DFT results

oxygen-deficient Al-doped rutile TiO2 (2 Ti-site Al and 1 O vacancy in 16 f.u.), lowest arrangement found, (001) film at 0% biaxial strain, space group Fmm2, the ideal rutile cell's axes a ≤ b, single domain at 0 K and fixed strain by r²SCAN+rVV10 with PBEsol's Born charges and ε∞ (remark: this method missed its lab check; a very soft mode makes the permittivity uncertain normal to the film; functionals disagree over twofold along one direction; functionals disagree on whether it's polar; the cell is polar, so this may be a frozen ferroelectric's response; undoped rutile TiO2 comes out much too soft) → smallest principal static dielectric constant εs,min 63.1, second-largest principal static dielectric constant 128, highest principal value of the static permittivity tensor 930
CaTiO3 with the perovskite structure, (001) film at +1% biaxial strain, space group P1, pseudocubic axes a ≤ b, single domain at 0 K and fixed strain by r²SCAN+rVV10 with PBEsol's Born charges and ε∞ (remark: this method missed its lab check; functionals disagree on how polar it is; the cell is polar, so this may be a frozen ferroelectric's response; r2SCAN+rVV10 overestimates undoped CaTiO3's permittivity) → smallest principal static dielectric constant εs,min 150, second-largest principal static dielectric constant 160, highest principal value of the static permittivity tensor 379